First-principles data

amorphous InGaZnO4, In atom (bonded to 5 O; to 6 O without the defect; 2.36 Å from the defect) at an O vacancy holding one H (charge +1; as H on metal; the missing O was bonded to 3 In and 1 Zn; nearest metals In at 2.1 Å, In at 2.3 Å, In at 2.4 Å, Zn at 2.4 Å and Zn at 3.0 Å); HSE06 on r2SCAN geometries (remark: such values missed their lab check, which had only other elements; a learned potential made the glass); quadrupole coupling C_Q of ¹¹⁵In -146 MHz